r2SCAN predicts that vacancy-mediated migration of Be in titanium diboride (space group P6/mmm) (on Ti's site, paired with a vacancy of Ti) (remark: not checked against measurements; may not be converged with the cell's size) has a solute-vacancy binding energy (positive if they attract) of 0.01 eV.